Task: estimate the r2SCAN+U+rVV10 result for Mg2VI6 (space group C2/m, #12) (temperature: 300).
Answer: 4-phonon to total scattering rate ratio τ_4ph⁻¹/τ_tot⁻¹ for heat-carrying modes (phonon BTE, r2SCAN+U, 300 K) 9.0 % and phonon mean free path at 50% cumulative lattice thermal conductivity at 300 K (BTE, r2SCAN+U) 19.2 nm